DFT results

According to DFT-LDA, tetragonal CuSc2AsS2 (I-4m2) has an average volume per atom of 22 Å³/atom.

According to r2SCAN+D3(BJ), rhombohedral Cs3NbSe3Te (R3m) has an average volume per atom of 41 Å³/atom.

At the PET-OMat-S (machine-learned potential) level, rhombohedral titanium iridium nitride Ti2IrN (R-3m) shows an average volume per atom of 12 Å³/atom.

At the DFT (PBEsol) level, Ga2B4N3P3 (C222) shows an average volume per atom of 10 Å³/atom.

At the r2SCAN meta-GGA level, trigonal SnGe4Si (P3m1) shows an average volume per atom of 24 Å³/atom.

At the r2SCAN meta-GGA level, cubic Mg7Ga intermetallic (Fm-3m) shows an average volume per atom of 22 Å³/atom.

At the PET-OMat-S (machine-learned potential) level, orthorhombic hafnium vanadium silicide HfV2Si6 (C222) shows an average volume per atom of 14 Å³/atom.

At the HSE06 hybrid DFT level, orthorhombic Rh5Mg intermetallic (Cmmm) shows an average volume per atom of 14 Å³/atom.

According to MS-B86bl, trigonal sodium indium tin fluoride NaInSnF6 (P312) has an average volume per atom of 20 Å³/atom.

At the HSE06 hybrid DFT level, LuScZnIn (I4/mmm) shows an average volume per atom of 22 Å³/atom.

At the DFT (PBEsol) level, cubic ordered Ba0.75Ca0.25 (Fm-3m) shows an average volume per atom of 53 Å³/atom.

According to optB88-vdW, hexagonal TiPtGa intermetallic (P63/mmc) has an average volume per atom of 16 Å³/atom.